rhombohedral Cd₄ZnS₃Se₂ (R3m) was studied in r²SCAN, where its harmonic mean of the directional hole effective masses equals 0.366 m₀.

Within GGA-PBE, orthorhombic PbAs₂S₄ (Pnma) (under 8 GPa) is found to have a harmonic mean of the directional hole effective masses of 0.540 m₀.

HfZrC2O8 (I-4m2) was studied in GGA-PBEsol (remark: doubtful: the k-points may have missed a band edge, or a crossing of bands), where its harmonic mean of the directional hole effective masses equals 2.143 m₀.

monoclinic InCu₇O₄ (P2/m) ((100)-plane biaxial strain: +3%, cell clamped out of plane) was studied in r²SCAN (remark: doubtful), where its harmonic mean of the directional hole effective masses equals 1.168 m₀.

orthorhombic Mg₃Cd₂Zn₃Se₈ (Cmm2) was studied in GGA-PBEsol, where its harmonic mean of the directional hole effective masses equals 0.320 m₀.

tetragonal Al₂SbAs (P4̄m2) was studied in GGA-PBEsol, where its harmonic mean of the directional hole effective masses equals 0.175 m₀, its Hill shear modulus equals 32.82 GPa, its Young's modulus (Voigt–Reuss–Hill average) equals 82.96 GPa, its stiffness matrix element C11 equals 108.8 GPa and its stiffness matrix element C12 equals 23.91 GPa.

Within PBE+D3(BJ), Rb3Na2Br5 (I4/mmm) (at 6 GPa) is found to have a harmonic mean of the directional hole effective masses of 1.480 m₀.

Within mBJ, monoclinic K₂SiO₃ (C2/c) (using the K₂CO₃ cell parameters) (remark: doubtful) is found to have a harmonic mean of the directional hole effective masses of 3.810 m₀.

HfZr2TiO8 (Pm) (+3.6% uniaxial strain along [100]) was studied in GLLB-SC, where its harmonic mean of the directional hole effective masses equals 3.513 m₀.

KYF4 (R-3m) was studied in GGA-PBE (remark: doubtful), where its harmonic mean of the directional hole effective masses equals 4.393 m₀.

Within vdW-DF2, rhombohedral Mg₂Zn₃O₅ (R3m) (under 6 GPa) is found to have a harmonic mean of the directional hole effective masses of 0.868 m₀.

tetragonal TaNb₂VO₁₀ (P4̄) ((001)-plane biaxial strain: -3.6%, cell clamped out of plane) was studied in GGA-PBE (remark: doubtful), where its harmonic mean of the directional hole effective masses equals 1.701 m₀.

Within revPBE, orthorhombic MgCd₃Se₄ (Amm2) is found to have a harmonic mean of the directional hole effective masses of 0.277 m₀.

Within GGA-PBE, monoclinic Ba₂SrTi₃O₉ (Cm) ((001)-plane biaxial strain: +1%, cell clamped out of plane) (remark: doubtful) is found to have a harmonic mean of the directional hole effective masses of 1.544 m₀.

tetragonal LaLuAl₂O₆ (I4̄2m) ((001)-plane biaxial strain: +3%, cell clamped out of plane) was studied in r²SCAN (remark: doubtful), where its harmonic mean of the directional hole effective masses equals 1.303 m₀.

Within r2SCAN+rVV10, K2SbNbO6 (Pm) (+1.5% shear strain between [100] and [010]) is found to have a harmonic mean of the directional hole effective masses of 1.260 m₀.